Calculated properties

[PBE0-D3(BJ)/SMD//B3LYP-D4] the aqueous oxidation of the Si-H bond of Si(GeH3)2(OH)-H (a cluster model of SiGe) by HO2⁻, 3 further explicit waters, etchant at 1 mol/L, multistep oxidation (remark: this method missed its lab check): Gibbs energy of activation at 25 °C taken as the largest increase from the reactants or any preceding minimum = 56.5 kJ mol⁻¹, log10(k_Eyring/s⁻¹) per bond at 25 °C with 1 mol/L etchant = 2.9
[r²SCAN+rVV10] W(110) (clean surface), reaction AlCl3 → AlCl2* + Cl* at a full inhibitor layer of aniline (bound by aniline → C6H6N* + ½ H2; 2.0 per nm²), less one molecule per cell,, surface cell area 1.48 nm²: Bader partial charge on the reacting W atom in the transition-state structure = 0.08 e, Bader partial charge on the reacting Al atom in the transition-state structure = 1.77 e, Bader partial charge on the reacting Cl atom in the transition-state structure = -0.71 e
[r²SCAN+rVV10] free-standing (100) slab of monoclinic (P21/c) HfO2 with 6 cation layers, 1 × (2 N replacing 3 O) per surface in a 27 Å² cell (remark: not checked against measurements): γ_surf (mean of both faces, relative to the crystal and free NH3 and H2O at 0 K) = 5.3 J/m², relative energy (references: monoclinic P21/c bulk, free NH3 and free H2O, 0 K) = 1491.1 meV per cation, ΔE_rxn for the bare film reacting with NH3 to release H2O, per 3 O exchanged for 2 N (negative = exothermic) = 5.208 eV, abs. face-to-face vacuum-level offset = 0.11 eV, change in ionization potential relative to the bare film (from the bulk VBM, averaged over both surfaces) = -1.91 eV
[B3LYP-D4/C-PCM] the first transition state in the aqueous cleavage of the Si-N bond of Si(NHSiH3)2(OH)-NHSiH3 (a cluster model of silicon nitride) by F⁻, 3 further explicit waters, etchant at 1 mol/L, associative path; at this point: Si-F forms: d(Si–N) for the bond to the leaving group = 1.745 angstrom, imaginary frequency (absolute value) = 121 cm^-1, forming Si–F bond distance = 2.231 angstrom, angle between the incoming and leaving groups at the reaction center = 81 deg
[HSE06 on r²SCAN+rVV10 geometries] layered hexagonal phase of GaN with a lutetium cation fraction of 8.33%, constrained to stay flat, epitaxially strained to the (0001) plane of the wurtzite phase at 0% biaxial strain, single Ga44Lu4N48 SQS (remark: not checked against measurements): valence-band edge referenced to that of the wurtzite film, with anion-site alignment = 0.37 eV, conduction band minimum relative to that of the wurtzite film, aligned at the anions = 0.20 eV
[scalar-relativistic r²SCAN] pair of neutral Si and Lu atoms in vacuum, lowest state found, head-on (180° c.m. scattering), c.m. energies (remark: not checked against measurements): minimum approach distance at an energy of 1000 eV = 0.556 angstrom, minimum approach distance at an energy of 3000 eV = 0.3873 angstrom
[r²SCAN+rVV10] freestanding (011)-oriented Hf0.5Zr0.5O2 thin film 8 cation layers thick, cut from the ferroelectric orthorhombic Pca2_1 phase, polar axis c, Hf and Zr in alternate planes, at +3% biaxial strain, with 1 × (OH⁻ added on the positive face and H⁺ added on the negative face) per 40 Å² cell (remark: not checked against measurements): average bond length d_avg in cation layer 1 counted from the face on the positive side of the polarization = 2.093 angstrom, average bond length d_avg in cation layer 2 counted from the face on the positive side of the polarization = 2.157 angstrom, average bond length d_avg in cation layer 3 counted from the face on the positive side of the polarization = 2.158 angstrom, average bond length d_avg in cation layer 4 counted from the face on the positive side of the polarization = 2.148 angstrom, average bond length d_avg in cation layer 5 counted from the face on the positive side of the polarization = 2.145 angstrom, average bond length d_avg in cation layer 6 counted from the face on the positive side of the polarization = 2.142 angstrom
[transition-state theory on r²SCAN+rVV10] amorphous SiO2 with 4.1 OH per nm², reaction [CH3O3S]* + Mo(CO)6 → [CH3O3S]Mo(CO)5* + CO at a full inhibitor layer of methanesulfonic acid (bound by MeSO3H + OH* → CH3SO3* + H2O; 3.4 per nm²), less one molecule per cell,, 1.45 nm² cell, gas at 10 Pa (remark: not checked against measurements; one patch of a glass that a learned potential made; the slab has a lower form; with estimated vibrations): log10(A / s⁻¹) for the reaction from the adsorbed state at 250 °C = 13.2, log10 of the rate constant from the adsorbed state in s⁻¹ at 250 °C = -2.4
[HSE06] dangling orbital on indium coordinated by two P and one O in the vicinity of the interface that Al2O3 forms with the In-terminated (001) surface of InP, 0.4 Å beneath interface 1 in InP, upper cation-terminated (001) InP–Al2O3 interface (remark: one site in one model; includes a wider rearrangement of the stack; this method failed its lab check on Si and SiC): defect transition level (+1/0) above EV of InP = 1.32 eV
[r²SCAN+rVV10//rev-vdW-DF2] CH3CHO_ads on iridium (111) (remark: the same calculation in rev-vdW-DF2 missed its lab check on binding energies): harmonic Gibbs free energy of adsorption at 10 Pa and 200 °C = 0.21 eV, harmonic Gibbs free energy of adsorption at 10 Pa and 300 °C = 0.49 eV, harmonic Gibbs free energy of adsorption at 10 Pa and 400 °C = 0.76 eV
[LDA on r²SCAN+rVV10 geometries] polar Pca2_1 Hf0.5Zr0.5O2(111) slab between the (0001) faces of two ruthenium electrodes shorted together, 6 cation planes thick, ordered alloy, hcp Ru strained to fit the film, abrupt single-domain model, polarization counted from cubic fluorite, with 1/4 O removed for each outermost cation at its top interface, at the bottom electrode (remark: the same calculation in r2SCAN+rVV10 missed its lab check; includes any change in the interface's bonding): n-type Schottky barrier for P away from the electrode relative to P toward it = -0.21 eV
[optB88-vdW//r²SCAN+rVV10] Ru(0001) (clean surface), reaction Ru(tmm)(CO)3 → Ru(tmm)(CO)2* + CO* (Ru(tmm)(CO)3 = tricarbonyl(trimethylenemethane)ruthenium) at a full inhibitor layer of pivalic acid (bound by tBuCOOH → C5H9O2* + ½ H2; 3.8 per nm²), less one molecule per cell,, surface cell area 1.57 nm² (remark: not checked against measurements; the inhibitors move aside, over an unknown barrier): energy change of reaction from isolated reactants to adsorbed products = -2.11 eV
[scalar-relativistic PBE0] an isolated pair of neutral P and Tl atoms, lowest electronic state found, relative to the separate atoms (remark: not checked against measurements): energy relative to the separated atoms at R = 0.25 Å = 11215.9 eV, energy relative to the separated atoms at R = 0.3 Å = 7197.3 eV, energy relative to the separated atoms at R = 0.35 Å = 4858.0 eV, energy relative to the separated atoms at R = 0.4 Å = 3388.3 eV, energy relative to the separated atoms at R = 0.45 Å = 2413.0 eV, energy relative to the separated atoms at R = 0.5 Å = 1755.5 eV
[r2SCAN] aluminum nitride (AlN), Al vacancy (V(Al)), q = -3 (remark: such values missed their lab check, which had only other elements): Al 2p binding-energy shift from the defect-free crystal in the initial-state approximation (average of 3 atoms 3.0 Å from the defect center) = -1.70 eV, average initial-state Al 2p core-level shift (CLS, binding-energy scale) from pristine bulk for 6 atoms in the shell 3.1 Å from the defect center, lower in value of the shell's 2 environments = -1.75 eV, initial-state Al 2p core-level binding energy shift relative to the pristine crystal, averaged over 3 atoms at 3.1 Å from the defect center (higher value of 2 inequivalent site types at that distance) = -1.54 eV
[HSE06+rVV10 on r²SCAN+rVV10 geometries] one Pt atom on free-standing monolayer 1H-MoS2 with two S vacancies, one in each face and as close as they can be, at 6% biaxial tension (remark: not checked against measurements; this method shows no barrier at that structure): out-of-plane migration barrier through the layer, starting at the deepest site = -0.03 eV
[rev-vdW-DF2//r²SCAN+rVV10] SiCl4 adsorbed on hydroxylated anatase TiO2(001), with 4.7 terminal OH per nm², coverage 0.78 per nm², intact (remark: not checked against measurements; the real surface's reconstruction is left out): adsorption energy, defined as E(adsorbate/surface) − E(surface) − E(free adsorbate) = -0.45 eV